Computed values

The (001) surface of zincospiroffite (Zn2Te3O8) (17.3 Å thick film) was studied in MACE-MPA-0 (machine-learned potential), where its surface energy equals 0.3 J/m². The (100) surface of CaMnSi (space group P4/nmm) (9.8 Å film) was studied in SevenNet-0 (machine-learned potential), where its surface energy equals 0.9 J/m². The (001) surface of rutile MgF2 (space group P42/mnm) (4.6 Å film) was studied in PBE, where its surface energy equals 1.0 J/m². The (10-10) surface of Ba1 Mo1 S3 (space group No. 194) (11.5 Å thick film) was studied in CHGNet 0.3.0 (machine-learned potential), where its surface energy equals 0.1 J/m². Within PBEsol, the (100) surface of tetragonal germanium(IV) oxide (8.9 Å thick film) is found to have a surface energy of 1.1 J/m². Within EAM (force field), the (10-10) surface of CoNi2Al3 (space group P-3m1) (14.0 Å film) is found to have a surface energy of 2.6 J/m². The (10-10) surface of C3 Hf2 Ti1 (space group No. 164) (5.5 Å thick film) was studied in PET-MAD-S 1.6 (machine-learned potential), where its surface energy equals 3.9 J/m². The (001) surface of Pd2 Pt1 (space group No. 139) (11.9 Å thick film) was studied in PBE, where its surface energy equals 1.5 J/m². Within PET-OMat-S (machine-learned potential), the (010) surface of Ta2NbC3 (space group Immm) (4.4 Å film) is found to have a surface energy of 1.4 J/m². Within r2SCAN, the (11-20) surface of WC-type molybdenum mononitride (7.1 Å thick film) is found to have a surface energy of 2.1 J/m². The (11-20) surface of C1 Mo1 N2 Nb2 (space group No. 187) (8.9 Å thick film) was studied in rev-vdW-DF2 (remark: doubtful: it includes the strain energy of another functional's geometry), where its surface energy equals 2.9 J/m². Within r2SCAN+D4, the (110) surface of beta-cristobalite silicon(IV) oxide (space group No. 122) (7.1 Å thick film) (remark: doubtful: it includes the strain energy of another functional's geometry) is found to have a surface energy of 2.2 J/m². As measured, SiO2 (phase not stated) has a mean surface energy of 0.307 J/m² (silica).